* cubic diamond (carbon), defect pair of a substitutional arsenic atom and a substitutional magnesium atom, charge 0, spin 1/2, about C3v symmetry, nucleus: As with 3 C at 1.83 to 1.84 Å and 1 Mg at 2.19 Å, part of the defect and with the most spin: r²SCAN on HSE06 geometries (remark: the isotropic part lacks core polarization; in a test radical the isotropic part was over 25% off the all-electron value) ⁷⁵As isotropic hyperfine coupling constant a_iso 2386 MHz, b(⁷⁵As) (anisotropic hf term, A∥ = a + 2b) 99.1 MHz
* gallium(III) arsenide, cobalt substitutional on gallium, charge -1, spin 3/2, about Td symmetry, nucleus: As with 1 Co at 2.42 Å and 3 Ga at 2.43 Å, 2.42 Å from the atom with the most spin, mean of 4 alike: r²SCAN on HSE06 geometries (remark: the isotropic part lacks core polarization; in a test radical the isotropic part was over 25% off the all-electron value) ⁷⁵As isotropic hyperfine coupling constant a_iso 49.2 MHz, b(⁷⁵As) (anisotropic hf term, A∥ = a + 2b) 4.12 MHz